Simulation summary

Within r2SCAN+rVV10, potassium tetrachlorochromate(II) in C2/m is found to have an average volume per atom of 31 Å³/atom. Within r2SCAN+rVV10, RbAu2Br7 in P-1 is found to have an average volume per atom of 33 Å³/atom.